Relaxed structures from a DFT study of interstitial H in amorphous In-Ga-Sn oxide (In:Ga:Sn = 4:1:1)

They can include metastable forms and reference structures, such as a clean host or a free molecule. Learned potentials proposed many of the starting structures, and made any amorphous part.

A periodic cell (Ga10HIn40O95Sn10, charge +1), relaxed in r2SCAN:
156
Lattice="12.7366 0 0 0 12.7366 0 0 0 12.7366" pbc="T T T"
In 1.075 8.238 0.029
O 11.714 8.399 0.182
In 3.606 10.14 0.222
O 3.234 5.176 0.295
O 12.473 0.554 0.543
O 10.263 11.394 0.538
O 12.205 3.23 0.721
In 0.554 5.094 0.701
O 9.446 1.646 0.765
In 3.385 0.9 0.921
O 4.501 2.645 0.9
In 10.153 3.73 0.935
O 11.107 5.742 0.89
In 0.809 11.535 0.912
O 6.556 12.253 0.998
Ga 10.718 0.372 1.129
O 5.597 7.145 1.303
In 7.482 8.165 1.39
O 8.133 4.468 1.474
O 1.71 9.707 1.457
In 6.558 2.83 1.686
O 9.533 8.37 1.733
O 0.732 6.927 1.889
O 4.624 9.971 2.005
In 3.367 4.039 2.218
In 11.365 7.398 2.193
O 1.292 4.125 2.407
In 10.251 10.205 2.36
O 1.984 0.933 2.53
In 0.371 2.207 2.458
O 12.212 11.26 2.543
O 4.641 0.223 2.699
O 5.434 4.439 2.682
Sn 6.031 11.349 2.682
O 7.267 9.707 2.841
O 11.257 1.134 2.9
O 10.363 3.702 3.062
O 3.295 5.964 3.138
H 10.664 1.885 3.17
Sn 5.282 6.363 3.183
In 8.715 5.163 3.374
Ga 1.745 6.846 3.446
O 7.28 6.855 3.397
Ga 3.675 9.578 3.591
O 6.74 2.521 3.704
In 0.735 10.039 3.693
O 2.593 11.153 3.703
O 9.71 11.598 3.695
O 10.468 6.302 3.828
O 11.606 8.854 3.773
O 2.169 8.542 3.999
Sn 3.206 0.28 4.055
O 7.171 12.159 4.075
O 3.679 2.858 4.153
In 11.869 4.637 4.186
O 4.767 7.91 4.415
O 5.097 10.405 4.508
O 0.327 2.899 4.606
Ga 5.398 3.522 4.636
In 6.823 8.682 4.635
O 0.487 6.231 4.707
In 11.35 12.35 4.664
In 6.8 1.063 5.161
O 5.389 5.328 5.209
O 8.178 4.697 5.301
In 10.508 7.761 5.348
O 0.282 11.353 5.317
O 8.815 8.956 5.403
In 8.564 11.143 5.381
O 2.086 0.919 5.549
O 10.602 1.241 5.72
In 2.225 3.17 5.659
O 4.741 0.09 5.768
O 11.236 4.395 6.14
Ga 6.959 5.683 6.229
O 5.842 2.538 6.285
O 2.524 5.304 6.292
In 4.202 7.137 6.436
O 6.895 10.204 6.406
O 10.414 11.284 6.396
O 6.505 7.443 6.521
O 2.902 10.789 6.506
Sn 4.957 10.815 6.472
In 12.038 2.47 6.597
O 7.888 0.111 6.663
Ga 9.503 4.509 6.709
Sn 0.855 6.451 6.733
O 9.266 6.531 6.734
Sn 1.428 12.145 6.767
O 2.184 7.936 6.86
O 8.717 2.798 6.99
O 11.837 7.386 7.046
Ga 9.455 1.094 7.179
O 3.485 2.767 7.444
O 0.991 3.308 7.457
O 0.056 0.581 7.631
Sn 4.54 1.079 7.567
In 7.883 8.735 7.571
O 4.495 9.095 7.6
Ga 2.484 9.476 7.808
O 6.847 4.962 7.94
In 11.349 10.332 7.896
O 0.743 10.519 8.027
In 7.117 2.968 8.247
O 9.917 8.878 8.17
O 2.774 0.233 8.261
In 2.914 4.673 8.335
O 4.281 6.214 8.335
O 5.305 11.724 8.255
O 10.91 2.254 8.408
Sn 10.199 6.901 8.498
O 9.95 4.889 8.587
O 1.121 5.878 8.68
O 9.348 0.074 8.754
O 6.017 1.375 8.879
In 1.651 1.908 8.851
In 7.325 12.201 8.889
O 8.054 7.24 9.26
O 7.186 9.934 9.349
In 11.324 0.457 9.44
In 6.05 6.243 9.372
O 2.795 9.992 9.578
In 4.925 9.861 9.652
O 11.56 11.139 9.857
O 8.343 2.861 10.003
O 2.745 3.422 9.985
Sn 10.315 3.465 9.971
O 11.342 6.707 10.132
In 1.193 11.27 10.098
Ga 0.13 5.606 10.197
O 0.664 0.651 10.287
O 12.319 3.845 10.482
O 5.68 7.948 10.626
Sn 7.729 8.543 10.857
O 9.715 8.754 11.048
O 7.573 12.408 11.004
O 10.699 1.695 11.078
O 5.585 5.165 11.21
O 5.022 10.812 11.507
In 8.435 1.451 11.624
O 9.661 4.565 11.658
In 11.065 10.146 11.741
In 0.125 2.068 11.82
In 3.648 3.561 11.816
O 0.841 6.255 11.763
O 0.479 10.352 11.822
In 10.307 6.899 12.027
In 7.559 4.784 12.079
O 8.074 6.898 12.234
O 3.1 8.272 12.185
Ga 6.669 11.325 12.203
In 4.498 6.768 12.308
O 6.992 2.773 12.424
O 7.36 9.614 12.508
O 2.1 2.304 12.553
O 2.657 11.998 12.706

A periodic cell (Ga10HIn40O95Sn10, charge +1), relaxed in HSE06:
156
Lattice="12.7366 0 0 0 12.7366 0 0 0 12.7366" pbc="T T T"
In 1.088 8.195 0.04
O 2.669 11.973 0.025
O 3.338 5.167 0.246
O 11.724 8.381 0.178
In 3.602 10.109 0.229
O 12.471 0.506 0.52
O 10.271 11.384 0.544
O 12.172 3.198 0.74
In 0.447 5.085 0.721
O 9.456 1.632 0.756
In 3.36 0.891 0.946
O 4.469 2.624 0.887
O 11.069 5.749 0.897
In 0.809 11.492 0.899
In 10.128 3.713 0.956
O 6.516 12.212 1.016
Ga 10.73 0.366 1.117
O 5.63 7.163 1.3
In 7.497 8.193 1.387
O 1.714 9.67 1.422
O 8.141 4.481 1.494
In 6.524 2.87 1.674
O 9.539 8.408 1.763
O 0.695 6.907 1.904
O 4.594 9.962 2.024
In 3.379 4.08 2.189
In 11.346 7.406 2.202
O 1.319 4.113 2.336
In 10.281 10.222 2.368
O 1.967 0.936 2.545
In 0.378 2.227 2.487
O 12.23 11.211 2.525
O 5.431 4.469 2.647
O 4.611 0.2 2.725
Sn 5.999 11.323 2.696
O 11.277 1.122 2.896
O 7.218 9.679 2.861
O 10.366 3.718 3.071
O 3.301 6.009 3.086
H 10.681 1.861 3.164
Sn 5.288 6.38 3.174
In 8.714 5.171 3.388
Ga 1.732 6.838 3.446
O 7.276 6.85 3.413
Ga 3.66 9.563 3.608
O 6.692 2.514 3.674
In 0.714 10.028 3.725
O 2.558 11.125 3.7
O 9.729 11.586 3.717
O 10.461 6.311 3.838
O 11.608 8.839 3.799
Sn 3.167 0.231 4.046
O 2.147 8.536 4
O 3.653 2.938 4.132
O 7.165 12.133 4.055
In 11.837 4.647 4.226
O 4.77 7.901 4.435
O 5.056 10.414 4.53
O 0.329 2.935 4.6
Ga 5.375 3.522 4.624
O 0.496 6.206 4.719
In 6.827 8.662 4.653
In 11.335 12.354 4.704
In 6.787 1.046 5.113
O 5.395 5.322 5.183
O 8.188 4.707 5.31
O 0.292 11.397 5.309
In 10.505 7.757 5.364
O 8.817 8.95 5.417
In 8.556 11.134 5.377
O 2.112 0.928 5.538
In 2.222 3.202 5.643
O 10.624 1.25 5.74
O 4.752 0.082 5.78
O 5.846 2.518 6.242
O 11.224 4.375 6.162
Ga 6.936 5.662 6.224
O 2.511 5.328 6.305
O 6.889 10.185 6.388
O 10.406 11.279 6.404
In 4.21 7.174 6.461
O 6.52 7.43 6.538
O 2.903 10.82 6.526
Sn 4.964 10.83 6.491
O 7.896 0.116 6.605
In 12.041 2.476 6.624
Ga 9.497 4.513 6.731
Sn 0.871 6.468 6.743
O 9.294 6.522 6.746
Sn 1.439 12.171 6.768
O 2.185 7.951 6.884
O 8.717 2.805 7.012
O 11.847 7.359 7.04
Ga 9.434 1.094 7.156
O 3.521 2.857 7.374
Sn 4.545 1.174 7.489
O 1.009 3.276 7.453
O 0.066 0.581 7.632
In 7.9 8.744 7.572
O 4.486 9.109 7.597
Ga 2.482 9.503 7.812
O 6.847 4.949 7.938
In 11.335 10.347 7.908
O 0.728 10.54 8.022
O 9.944 8.861 8.149
O 2.816 0.311 8.206
In 7.141 2.971 8.279
In 2.929 4.686 8.327
O 4.306 6.209 8.324
O 5.338 11.676 8.285
O 10.921 2.257 8.427
Sn 10.205 6.893 8.503
O 9.944 4.886 8.612
O 9.323 0.084 8.732
O 1.123 5.857 8.685
O 6.01 1.376 8.814
In 1.648 1.903 8.862
In 7.315 12.206 8.906
O 8.082 7.252 9.256
O 7.233 9.938 9.344
In 11.302 0.461 9.435
In 6.083 6.268 9.351
In 4.932 9.884 9.647
O 2.789 10.032 9.57
O 2.794 3.391 9.948
O 11.537 11.153 9.855
O 8.361 2.829 10.009
Sn 10.317 3.456 9.984
O 11.342 6.693 10.133
In 1.154 11.257 10.09
Ga 0.131 5.593 10.203
O 0.66 0.64 10.271
O 12.312 3.839 10.5
O 5.711 7.983 10.588
Sn 7.75 8.557 10.846
O 9.733 8.767 11.04
O 7.54 12.435 11.018
O 10.704 1.682 11.075
O 5.704 5.247 11.188
O 5.018 10.781 11.52
In 8.416 1.463 11.642
O 9.66 4.533 11.673
In 0.091 2.034 11.831
In 3.56 3.517 11.822
O 0.83 6.213 11.79
In 11.067 10.143 11.751
O 0.462 10.345 11.805
In 10.32 6.916 12.021
In 7.587 4.819 12.1
O 8.122 6.927 12.239
O 3.116 8.238 12.192
Ga 6.654 11.32 12.209
In 4.557 6.77 12.292
O 7.011 2.807 12.442
O 2.064 2.253 12.531
O 7.38 9.62 12.493

A periodic cell (Ga10HIn40O95Sn10, charge +1), relaxed in r2SCAN:
156
Lattice="12.7366 0 0 0 12.7366 0 0 0 12.7366" pbc="T T T"
In 1.115 8.23 0.026
O 12.506 0.309 0.295
O 3.126 5.174 0.349
O 11.744 8.438 0.253
O 10.216 11.367 0.55
O 9.525 1.608 0.739
O 12.25 3.192 0.687
In 0.563 5.095 0.688
In 3.381 0.928 0.833
O 4.477 2.698 0.898
O 11.119 5.734 0.907
In 10.178 3.669 0.985
In 0.944 11.453 0.997
O 6.646 12.281 0.995
Ga 10.829 0.337 1.086
O 5.548 7.138 1.351
In 7.45 8.144 1.416
O 2.039 9.653 1.403
O 8.115 4.422 1.522
In 6.51 2.833 1.7
O 9.528 8.307 1.704
O 4.672 10.077 1.751
O 0.753 6.969 1.88
In 3.293 4.016 2.267
In 11.389 7.37 2.25
In 10.262 10.161 2.322
O 2.075 1.261 2.47
O 1.209 4.217 2.482
O 12.266 11.037 2.467
O 4.618 0.241 2.61
In 0.29 2.302 2.55
O 11.451 1.001 2.742
O 5.369 4.423 2.727
Sn 6.014 11.352 2.651
O 7.251 9.687 2.868
O 10.416 3.805 3.071
Ga 3.352 9.88 3.073
O 3.266 5.975 3.197
Sn 5.256 6.347 3.234
In 8.737 5.15 3.404
O 7.288 6.81 3.372
Ga 1.755 6.937 3.447
O 2.291 11.402 3.448
O 6.746 2.538 3.719
O 11.554 8.829 3.814
O 9.846 11.437 3.834
O 10.458 6.329 3.893
Sn 3.19 0.427 3.979
O 2.177 8.667 3.953
In 0.587 10.03 3.955
O 7.194 12.146 4.038
O 3.67 2.818 4.202
In 11.892 4.689 4.238
O 4.802 10.499 4.248
In 11.414 12.584 4.43
O 4.873 7.848 4.52
In 6.87 8.586 4.627
O 0.318 2.943 4.689
Ga 5.386 3.488 4.662
O 0.46 6.352 4.709
In 6.856 1.057 5.133
O 5.376 5.262 5.27
O 8.213 4.789 5.369
In 10.535 7.761 5.413
In 8.555 11.125 5.368
O 0.052 11.384 5.446
O 1.996 0.923 5.488
O 8.827 8.931 5.484
O 4.7 0.142 5.635
In 2.215 3.188 5.709
O 10.648 1.171 5.8
O 11.284 4.428 6.217
O 6.796 10.158 6.199
Sn 4.88 10.835 6.237
O 5.872 2.485 6.302
O 2.442 5.337 6.29
Ga 6.896 5.615 6.309
In 4.231 7.183 6.447
O 2.831 10.817 6.377
O 7.946 0.103 6.632
O 6.577 7.396 6.63
In 12.065 2.482 6.653
Ga 9.539 4.528 6.75
Sn 0.848 6.607 6.718
O 9.47 6.511 6.842
O 10.213 11.052 6.834
Sn 1.396 12.184 6.757
O 12.047 7.928 6.916
O 2.252 7.986 6.857
O 8.676 2.831 6.96
Ga 9.467 1.188 7.224
O 3.514 2.786 7.431
Sn 4.573 1.08 7.489
O 1.017 3.305 7.546
In 7.899 8.801 7.539
O 4.503 9.169 7.5
H 9.853 11.602 7.588
O 0.078 0.62 7.666
Ga 2.529 9.548 7.773
In 11.564 9.869 7.94
O 6.792 4.934 8.034
O 0.827 10.535 8.042
O 5.35 11.742 8.04
O 2.816 0.238 8.188
In 7.121 2.952 8.302
In 2.806 4.721 8.314
O 4.219 6.238 8.333
O 10.85 2.198 8.393
O 9.857 8.765 8.363
O 0.981 5.959 8.647
O 9.828 4.793 8.686
O 9.4 12.691 8.675
Sn 9.907 6.801 8.771
O 6.006 1.345 8.878
In 1.746 1.9 8.895
In 7.308 12.244 8.88
O 7.217 9.94 9.282
In 11.389 0.354 9.395
In 5.946 6.239 9.426
O 7.964 7.173 9.368
In 4.991 9.909 9.509
O 2.875 10.043 9.554
O 11.641 11.016 9.84
O 8.378 2.664 9.984
Sn 10.314 3.363 10.03
O 2.776 3.491 9.968
O 0.73 0.603 10.249
Ga 0.051 5.602 10.203
O 11.237 6.671 10.239
In 1.246 11.252 10.161
O 12.302 3.824 10.461
O 5.669 7.998 10.601
Sn 7.689 8.559 10.89
O 10.772 1.587 11.039
O 7.64 12.374 10.979
O 9.669 8.786 11.153
O 5.525 5.17 11.289
O 5.108 10.919 11.338
In 8.438 1.408 11.696
O 9.615 4.428 11.712
O 0.813 6.262 11.742
In 0.152 1.984 11.814
In 3.665 3.619 11.81
In 11.116 10.171 11.771
O 0.569 10.257 11.863
O 3.101 8.239 12.027
In 7.554 4.776 12.162
In 10.277 6.991 12.177
Ga 6.703 11.35 12.202
O 8.04 6.885 12.276
O 2.147 2.284 12.416
O 6.976 2.755 12.435
In 4.44 6.746 12.38
O 7.276 9.601 12.537
O 2.679 12.001 12.621
In 3.682 10.144 12.67

A periodic cell (Ga10HIn40O95Sn10, charge +1), relaxed in HSE06:
156
Lattice="12.7366 0 0 0 12.7366 0 0 0 12.7366" pbc="T T T"
In 1.12 8.215 0.036
O 11.75 8.443 0.245
O 12.501 0.299 0.282
O 3.206 5.186 0.313
O 10.24 11.361 0.549
O 9.523 1.596 0.715
O 12.216 3.18 0.69
In 0.464 5.097 0.696
In 3.348 0.934 0.86
O 4.446 2.691 0.891
O 11.077 5.753 0.899
In 10.151 3.654 0.993
In 0.923 11.438 0.967
O 6.611 12.235 1.014
Ga 10.834 0.341 1.074
O 5.579 7.147 1.357
In 7.462 8.167 1.419
O 1.997 9.651 1.397
O 8.117 4.434 1.538
In 6.48 2.875 1.693
O 9.532 8.344 1.723
O 4.637 10.062 1.794
O 0.719 6.955 1.889
In 3.305 4.069 2.238
In 11.368 7.378 2.255
In 10.29 10.18 2.323
O 1.237 4.199 2.41
O 2.034 1.207 2.483
In 0.296 2.311 2.55
O 12.274 11.046 2.463
O 4.592 0.221 2.631
O 11.458 1.007 2.73
O 5.362 4.449 2.705
Sn 5.989 11.333 2.67
O 7.212 9.668 2.884
O 10.418 3.838 3.065
Ga 3.353 9.872 3.134
O 3.273 6.016 3.165
Sn 5.266 6.36 3.237
In 8.742 5.167 3.413
O 7.291 6.81 3.387
Ga 1.739 6.932 3.444
O 2.293 11.375 3.501
O 6.701 2.525 3.692
O 11.559 8.831 3.81
O 9.855 11.429 3.846
O 10.463 6.341 3.903
In 0.578 10.04 3.949
Sn 3.167 0.404 3.979
O 2.149 8.662 3.952
O 7.184 12.131 4.031
O 3.645 2.853 4.178
In 11.867 4.69 4.273
O 4.802 10.495 4.288
In 11.41 12.597 4.415
O 4.891 7.834 4.548
In 6.883 8.576 4.643
O 0.323 2.965 4.674
Ga 5.363 3.481 4.652
O 0.467 6.33 4.72
In 6.848 1.051 5.102
O 5.392 5.253 5.246
O 8.232 4.803 5.376
In 10.545 7.772 5.418
In 8.552 11.125 5.363
O 0.063 11.417 5.422
O 2.012 0.928 5.489
O 8.833 8.926 5.495
O 4.708 0.137 5.651
In 2.211 3.198 5.697
O 10.675 1.166 5.804
O 11.28 4.385 6.229
O 6.807 10.154 6.203
O 5.877 2.477 6.266
O 2.415 5.329 6.301
Ga 6.89 5.599 6.303
Sn 4.899 10.85 6.266
O 2.847 10.837 6.405
In 4.266 7.221 6.481
O 7.964 0.115 6.582
O 6.607 7.388 6.646
In 12.078 2.466 6.664
Sn 0.87 6.625 6.719
Sn 1.401 12.191 6.748
Ga 9.544 4.519 6.762
O 9.536 6.491 6.85
O 10.196 11.033 6.85
O 2.281 7.984 6.883
O 12.087 7.959 6.876
O 8.678 2.829 6.967
Ga 9.465 1.184 7.203
O 3.538 2.828 7.386
Sn 4.577 1.127 7.453
O 1.032 3.265 7.546
In 7.913 8.816 7.546
O 4.515 9.185 7.513
H 9.839 11.594 7.59
O 0.087 0.603 7.667
Ga 2.533 9.563 7.776
In 11.559 9.866 7.937
O 6.795 4.926 8.031
O 0.819 10.536 8.029
O 5.376 11.731 8.065
O 2.841 0.278 8.154
In 7.142 2.958 8.311
In 2.812 4.714 8.3
O 4.242 6.215 8.318
O 10.851 2.186 8.39
O 9.874 8.733 8.35
O 0.972 5.946 8.639
O 9.807 4.777 8.706
O 9.382 12.691 8.656
O 6.012 1.356 8.829
Sn 9.893 6.78 8.779
In 1.753 1.884 8.9
In 7.304 12.257 8.891
O 7.234 9.938 9.288
In 11.382 0.35 9.38
In 5.962 6.244 9.419
O 7.975 7.172 9.374
In 4.994 9.923 9.522
O 2.872 10.064 9.546
O 11.632 11.02 9.827
O 2.818 3.465 9.942
O 8.39 2.623 9.975
Sn 10.313 3.342 10.032
In 1.22 11.238 10.136
O 0.738 0.589 10.239
Ga 0.043 5.601 10.203
O 11.218 6.656 10.241
O 12.287 3.829 10.461
O 5.688 8.014 10.574
Sn 7.697 8.563 10.883
O 10.798 1.575 11.021
O 7.593 12.399 10.992
O 9.672 8.811 11.145
O 5.608 5.225 11.281
O 5.089 10.886 11.366
In 8.399 1.427 11.706
O 9.596 4.36 11.722
In 0.128 1.97 11.811
In 3.603 3.601 11.815
O 0.797 6.239 11.759
In 11.121 10.178 11.763
O 0.561 10.253 11.837
O 3.116 8.228 12.067
In 7.571 4.803 12.178
In 10.287 7.035 12.172
Ga 6.684 11.339 12.208
O 8.08 6.904 12.277
O 2.114 2.267 12.41
In 4.486 6.754 12.378
O 6.975 2.785 12.452
O 7.284 9.596 12.526
In 3.666 10.136 12.712
O 2.688 11.995 12.673

A periodic cell (Ga10HIn40O95Sn10, charge +1), relaxed in r2SCAN:
156
Lattice="12.7366 0 0 0 12.7366 0 0 0 12.7366" pbc="T T T"
In 1.16 8.265 0.134
O 12.515 0.377 0.229
O 3.325 5.248 0.225
O 11.761 8.421 0.278
O 10.139 11.562 0.477
O 9.455 1.697 0.72
O 12.165 3.268 0.697
In 3.343 0.997 0.833
O 4.538 2.687 0.831
In 0.331 5.221 0.807
Ga 10.842 0.495 0.988
In 10.111 3.745 0.995
O 10.973 5.87 1.005
In 0.994 11.586 1.102
O 7.137 11.961 1.183
O 5.525 7.145 1.365
In 7.425 8.023 1.405
O 8.081 4.534 1.486
O 2.086 9.719 1.494
In 6.561 2.915 1.652
O 9.414 8.593 1.681
O 4.712 10.185 1.782
In 8.963 10.657 1.944
O 0.667 7.043 1.971
In 3.312 4.113 2.083
In 11.252 7.733 2.308
O 1.96 1.067 2.436
O 1.272 4.217 2.374
In 0.317 2.351 2.536
O 4.622 0.279 2.574
O 12.389 11.199 2.587
O 11.373 1.167 2.653
O 5.343 4.39 2.677
Sn 5.961 11.457 2.802
O 7.216 9.744 2.877
O 10.345 3.891 3.082
O 3.231 5.984 3.139
Ga 3.396 9.848 3.097
Sn 5.217 6.295 3.268
In 8.735 5.266 3.407
O 7.233 6.843 3.393
Ga 1.721 6.944 3.506
O 2.433 11.374 3.608
O 6.802 2.516 3.654
O 9.722 11.405 3.699
O 10.409 6.481 3.903
Sn 3.185 0.475 4.018
O 2.247 8.643 4.001
In 0.683 10.056 3.998
O 3.645 2.715 4.14
O 11.822 8.736 4.075
In 11.428 12.47 4.098
In 11.811 4.801 4.236
O 7.165 12.255 4.197
O 4.9 10.366 4.313
O 0.307 3.039 4.608
Ga 5.379 3.358 4.596
O 4.811 7.766 4.571
In 6.724 8.638 4.648
O 0.539 6.234 4.8
In 7.431 1.315 5.207
O 5.365 5.139 5.19
O 8.133 4.67 5.321
O 8.691 8.873 5.446
In 8.579 11.039 5.37
O 0.037 11.465 5.416
O 1.897 0.961 5.481
In 10.54 7.908 5.512
O 4.533 0.033 5.65
O 10.704 0.935 5.716
In 2.212 3.22 5.659
H 11.45 10.868 5.936
O 11.161 4.291 6.133
O 5.903 2.35 6.217
O 2.564 5.354 6.342
Ga 6.841 5.579 6.254
O 6.752 10.132 6.278
O 10.602 10.502 6.323
Sn 4.805 10.798 6.303
O 2.73 10.751 6.44
In 12.051 2.4 6.511
In 4.12 7.219 6.524
Ga 9.45 4.48 6.675
O 6.439 7.32 6.681
O 8.064 12.67 6.746
O 8.676 2.557 6.763
Sn 0.853 6.431 6.832
O 9.246 6.516 6.762
Sn 1.365 12.195 6.78
O 2.084 7.982 6.96
Ga 9.65 0.947 7.247
O 11.8 7.239 7.181
Sn 4.596 1.046 7.426
O 3.548 2.782 7.361
O 0.975 3.323 7.431
In 7.845 8.66 7.528
O 4.402 9.148 7.562
O 0.081 0.669 7.706
Ga 2.353 9.56 7.867
O 6.803 4.837 7.96
O 0.664 10.63 8.15
O 5.318 11.691 8.089
O 2.824 0.259 8.159
In 7.175 2.868 8.21
O 10.801 2.156 8.336
In 2.985 4.673 8.335
O 9.84 8.8 8.277
In 11.095 10.426 8.326
O 4.277 6.262 8.403
Sn 10.161 6.809 8.529
O 9.829 4.778 8.565
O 9.753 12.312 8.598
O 6.071 1.269 8.797
In 1.739 1.927 8.8
O 1.172 5.847 8.765
In 7.35 12.13 8.833
In 6.087 6.252 9.345
O 8.065 7.173 9.327
O 7.23 9.925 9.283
In 11.494 0.48 9.512
In 4.964 9.913 9.549
O 2.834 10.081 9.613
O 8.423 2.633 9.884
O 2.868 3.389 9.937
Sn 10.327 3.42 9.969
O 11.27 6.594 10.177
O 11.693 11.182 10.169
O 0.802 0.711 10.289
Ga 0.137 5.595 10.25
In 1.239 11.303 10.278
O 12.332 3.812 10.421
O 5.726 8.008 10.605
Sn 7.791 8.551 10.851
O 7.651 12.386 10.96
O 10.748 1.685 11.061
O 9.773 8.843 11.122
O 5.636 5.196 11.192
O 5.157 10.937 11.415
In 8.463 1.445 11.636
O 9.636 4.47 11.653
In 0.205 2.118 11.83
In 3.746 3.64 11.755
O 0.768 6.279 11.837
In 11.166 10.191 11.996
O 0.626 10.288 12.015
In 7.58 4.813 12.085
In 10.34 6.987 12.084
O 3.127 8.295 12.08
O 8.093 6.91 12.25
Ga 6.783 11.317 12.219
In 4.55 6.829 12.271
O 7.007 2.786 12.378
O 2.148 2.444 12.523
O 7.392 9.583 12.531
O 2.682 12.061 12.605
In 3.676 10.201 12.722

A periodic cell (Ga10HIn40O95Sn10, charge +1), relaxed in HSE06:
156
Lattice="12.7366 0 0 0 12.7366 0 0 0 12.7366" pbc="T T T"
In 3.672 10.195 0.009
In 1.158 8.263 0.134
O 12.505 0.361 0.223
O 3.364 5.24 0.181
O 11.759 8.441 0.279
O 10.147 11.544 0.503
O 9.471 1.688 0.696
O 12.158 3.268 0.697
O 4.506 2.685 0.827
In 0.283 5.23 0.808
In 3.318 0.999 0.869
Ga 10.844 0.485 0.995
In 10.107 3.733 0.99
O 10.953 5.889 0.979
In 0.971 11.562 1.077
O 7.123 11.914 1.2
O 5.55 7.135 1.358
In 7.43 8.033 1.399
O 8.087 4.53 1.5
O 2.059 9.718 1.488
In 6.533 2.944 1.655
O 9.405 8.611 1.699
O 4.689 10.172 1.808
O 0.647 7.042 1.969
In 8.951 10.665 1.964
In 3.314 4.161 2.055
O 1.286 4.219 2.325
In 11.239 7.742 2.303
O 1.967 1.102 2.47
In 0.322 2.368 2.544
O 4.61 0.257 2.596
O 11.395 1.165 2.65
O 12.396 11.216 2.592
O 5.322 4.406 2.664
Sn 5.944 11.435 2.816
O 7.204 9.73 2.891
O 10.373 3.919 3.062
O 3.239 6.026 3.107
Ga 3.375 9.866 3.119
Sn 5.227 6.303 3.269
In 8.746 5.262 3.407
O 7.236 6.839 3.392
Ga 1.711 6.954 3.497
O 6.774 2.509 3.646
O 2.418 11.383 3.628
O 9.713 11.426 3.703
O 10.414 6.477 3.892
Sn 3.183 0.473 4.03
O 2.219 8.656 3.993
In 0.658 10.062 3.993
O 11.805 8.733 4.074
In 11.423 12.48 4.1
O 3.645 2.708 4.167
O 7.156 12.239 4.188
In 11.812 4.803 4.258
O 4.881 10.372 4.332
O 0.323 3.057 4.607
Ga 5.366 3.35 4.605
O 4.835 7.752 4.594
In 6.748 8.621 4.658
O 0.547 6.235 4.802
In 7.387 1.292 5.195
O 5.386 5.132 5.172
O 8.152 4.682 5.317
In 8.577 11.041 5.368
O 0.035 11.469 5.414
O 1.906 0.951 5.492
In 10.539 7.875 5.502
O 8.713 8.879 5.463
O 4.539 0.031 5.667
O 10.73 0.947 5.719
In 2.214 3.206 5.67
H 11.437 10.913 5.956
O 11.16 4.268 6.131
O 5.902 2.346 6.21
Ga 6.845 5.567 6.25
O 6.756 10.12 6.267
O 10.585 10.583 6.349
Sn 4.817 10.803 6.315
O 2.543 5.338 6.352
In 12.062 2.396 6.521
In 4.149 7.242 6.548
O 2.742 10.764 6.463
Ga 9.454 4.464 6.681
O 6.47 7.314 6.685
O 8.068 12.676 6.72
O 8.669 2.559 6.764
Sn 0.873 6.442 6.831
O 9.274 6.5 6.761
Sn 1.364 12.191 6.776
O 2.112 7.974 6.983
Ga 9.648 0.953 7.229
O 11.812 7.217 7.163
Sn 4.593 1.061 7.418
O 3.565 2.792 7.35
O 0.987 3.279 7.44
In 7.855 8.668 7.534
O 4.416 9.158 7.568
O 0.083 0.647 7.709
Ga 2.362 9.568 7.872
O 6.823 4.829 7.957
O 2.835 0.272 8.146
O 0.665 10.624 8.149
O 5.339 11.677 8.099
In 7.187 2.865 8.212
O 10.804 2.154 8.33
In 2.984 4.666 8.326
O 9.859 8.786 8.255
In 11.07 10.431 8.33
O 4.308 6.225 8.377
Sn 10.17 6.801 8.517
O 9.84 4.774 8.571
O 9.72 12.338 8.603
O 6.077 1.267 8.764
In 1.742 1.905 8.81
O 1.167 5.83 8.759
In 7.358 12.14 8.839
In 6.109 6.252 9.337
O 8.076 7.186 9.316
O 7.253 9.933 9.282
In 11.484 0.482 9.496
In 4.97 9.929 9.555
O 2.836 10.091 9.611
O 8.432 2.612 9.876
O 2.893 3.37 9.915
Sn 10.327 3.41 9.967
Ga 0.129 5.598 10.249
O 11.26 6.597 10.171
O 11.668 11.184 10.153
In 1.211 11.284 10.247
O 0.793 0.692 10.281
O 12.317 3.822 10.429
O 5.738 8.022 10.574
Sn 7.794 8.551 10.84
O 10.765 1.684 11.042
O 7.624 12.408 10.974
O 9.77 8.862 11.117
O 5.705 5.249 11.188
O 5.149 10.917 11.433
In 8.443 1.466 11.639
O 9.62 4.42 11.658
In 0.173 2.099 11.829
In 3.678 3.6 11.758
O 0.751 6.277 11.844
In 11.156 10.203 11.99
O 0.614 10.287 11.987
In 7.596 4.828 12.101
In 10.35 7.024 12.074
O 3.14 8.286 12.117
O 8.125 6.923 12.243
Ga 6.778 11.307 12.221
In 4.578 6.829 12.262
O 7.009 2.804 12.403
O 2.12 2.398 12.499
O 7.387 9.572 12.512
O 2.693 12.052 12.668
